## low-density non-crystalline InGaZnO4 (mass density 4.75 g/cm³), In atom (bonded to 5 O at 2.08 to 2.24 Å), quenched sample no. 6, free of defects
LAK on r2SCAN geometries results
remark: such values missed their lab check, which had only other elements; a learned potential made the glass
nuclear quadrupole interaction constant C_Q(¹¹⁵In): 140 MHz